formula, symmetry, method, remark, net spin moment [μB/atom]
Ba4Sn, P4/nbm, r2SCAN meta-GGA, -, 0.36
Ca5Ga2Sb6, Pbam, r2SCAN meta-GGA, -, 0.00
KPbO3, Pm-3m, r2SCAN+rVV10, -, 0.20
2H-tungsten diselenide, -, r2SCAN+D4, -, 0.00
NaBi2CuTe4, R3m, r2SCANh, -, 0.00
Ba2SnSbO6, Fm-3m, r2SCAN+rVV10, -, 0.00
OF2, Imm2, rev-vdW-DF2, -, 0.00
Al2BiSb2, P3m1, r2SCAN meta-GGA, -, 0.00
InAlS2, Cc, r2SCAN+rVV10, -, 0.00
Al4Ge3O12, C2/m, HSE06 hybrid DFT, -, 0.00
Sn2Sb, I41/amd, r2SCAN+rVV10, -, 0.00
MgBiSb2, R-3m, r2SCAN+rVV10, -, 0.00
Cs3Hf3Ge3TaO16, R3m, r2SCANh, -, 0.00
sodium tantalate (NaTaO3), R-3c, r2SCANh, -, 0.00
SrCa5O6, C2/m, PBE0, -, 0.00
Li2ZnS2, P3m1, r2SCAN meta-GGA, -, 0.00
CsBa2Pd2Si15, R3, r2SCAN meta-GGA, -, 0.00
Ba8Pb2Sn3Sb3O24, Pm-3m, r2SCAN meta-GGA, the magnetic order is undecided, 0.01
K2CdSiTe4, I-42m, r2SCANh, -, 0.00
HfSnO4, P21/c, r2SCAN meta-GGA, -, 0.00
YMg3Hf12C4N12, R-3m, r2SCAN meta-GGA, -, 0.00
Sn13Ge4, Fd-3m, r2SCAN meta-GGA, -, 0.00
KAgTe, P63/mmc, r2SCAN+rVV10, -, 0.00
Ga3AlAs4, P3m1, r2SCAN+rVV10, -, 0.00